Q: What does LDA (VWN) give for FeNiB in Ima2?
A: The magnetization M is 0.6 μB/atom.

Q: What does PBEsol give for MnAsO₃ in R3m?
A: The magnetization M is 0.8 μB/atom.

Task: estimate the PBE+U result for Cs2Bi2Fe2O7 in P-3m1.
Answer: magnetization M 0.0 μB/atom

Task: estimate the LDA result for Li₂FeNi₃O₈ in R3̄m (under biaxial strain of +1.5% in the (0001) plane).
Answer: magnetization M 0.0 μB/atom

Task: estimate the PBE result for MnRhCd₂ in Fm3̄m (under 3 GPa).
Answer: magnetization M 0.9 μB/atom

In the lab, RbNiF3 (6H, P63/mmc) shows a saturation moment per atom of 0.152 μB.
Task: estimate the r²SCAN result for cubic perovskite rubidium nickel fluoride.
Answer: magnetization M 0.0 μB/atom

Q: What does HSEsol give for a 2D sheet of Hf₄VSnS₁₂?
A: The magnetization M is 0.1 μB/atom.

Task: estimate the LDA result for ZrVS2Se2 in Pm (+2% uniaxial strain along [001]).
Answer: magnetization M 0.1 μB/atom

Task: estimate the LAK result for ZrTiN2 in P-6m2.
Answer: magnetization M 0.2 μB/atom

Task: estimate the LDA result for VHfSSe3 in Pm.
Answer: magnetization M 0.2 μB/atom

Task: estimate the PBE+U result for Cr₅Ag₇O₁₂ in C2.
Answer: magnetization M 0.6 μB/atom

Task: estimate the RPBE result for Fe₂Co₄PbSi in R3̄m (under biaxial strain of -0.5% in the (0001) plane).
Answer: magnetization M 1.2 μB/atom

Task: estimate the r²SCAN result for MoVS₄ in P6̄m2.
Answer: magnetization M 0.2 μB/atom

Q: What does LDA give for TiV₂NbO₈ in Pmmm (-0.8% [100] uniaxial strain)?
A: The magnetization M is 0.2 μB/atom.

Q: What does r²SCAN give for KCoMnF6 in Imma?
A: The magnetization M is 0.8 μB/atom.

Task: estimate the PBE result for MnZnPI in Cm (under biaxial strain of +1.5% in the (010) plane).
Answer: magnetization M 0.0 μB/atom

Q: What does LDA+U give for LiCr₂InF₈ in I422 (under biaxial strain of -1.2% in the (001) plane)?
A: The magnetization M is 0.7 μB/atom.

Q: What does SCAN give for CoAg in Amm2?
A: The magnetization M is 0.9 μB/atom.

Q: What does LDA give for AgCrTe2 in R3m?
A: The magnetization M is 0.8 μB/atom.

Q: What does PBEsol give for ScBiFe₂O₆ in R3 (ferromagnetic configuration)?
A: The magnetization M is 0.6 μB/atom.

Task: estimate the PBE result for Cr2MoO9 in P-3m1 (on the lattice of W2MoO9).
Answer: magnetization M 0.1 μB/atom

Q: What does PBE give for MnCuZnAl in P4mm (under 8 GPa)?
A: The magnetization M is 0.6 μB/atom.

Q: What does r²SCAN give for MnFe₂Ga in I4/mmm?
A: The magnetization M is 0.8 μB/atom.

Task: estimate the PBE result for FeCoB in Fmmm.
Answer: magnetization M 1.0 μB/atom

Q: What does rSCAN give for Cs₃CoBr₅ in I4/mcm (ferromagnetic configuration)?
A: The magnetization M is 0.3 μB/atom.

Q: What does PBE give for Na₂CuF₄ in P2₁/c (+2% [010] uniaxial strain)?
A: The magnetization M is 0.1 μB/atom.

Measurements on unstrained Ni3Fe (Cu3Au type, Pm-3m) find a saturation moment per atom of 1.2 μB (0 K, ordered state).
Q: What does PBEsol give for Ni₃Fe in R3̄m (under biaxial strain of +2% in the (0001) plane)?
A: The magnetization M is 1.1 μB/atom.

Q: What does PBEsol give for TiVO4 in Cmmm (+2.4% biaxial strain in the (100) plane, other dimensions held)?
A: The magnetization M is 0.2 μB/atom.

Task: estimate the PBE result for BaCaRu2O6 in I-42m.
Answer: magnetization M 0.4 μB/atom

Task: estimate the PBE result for TaFe2B4 in Immm.
Answer: magnetization M 0.3 μB/atom

Q: What does LDA give for ScMnCo in Imma (remark: not the ground state)?
A: The magnetization M is 0.3 μB/atom.

Task: estimate the AM05 result for PtFeCo₃Ni₃ in P4mm.
Answer: magnetization M 1.3 μB/atom